Within ωB97M-V/C-PCM//B3LYP-D4, hydrolysis of the Si–O bond in Si(OH)3-OAl(OH)2(H2O) (aluminum silicate cluster model) by water in aqueous solution (microsolvated by 3 additional waters, in pure water, associative channel, not the lowest located) (remark: this method missed its lab check; the metal has fewer neighbors than in many solids, so may react far more easily than its film; the metal may hold too few waters; forms with a further bridge, which can be much lower, were left out) is found to have a Gibbs energy of activation at 25 °C taken as the largest increase from the reactants or any preceding minimum of 88.5 kJ mol⁻¹.